Ag on Al's site in Ga3AlP4 (space group P-43m) (an ordered alloy) was studied in DD-RSH-CAM, where its shortest Ag–P bond length, q = -2 equals 2.44 Å and its Δr(Ag) from the lattice site, q = -2 equals 0.01 Å.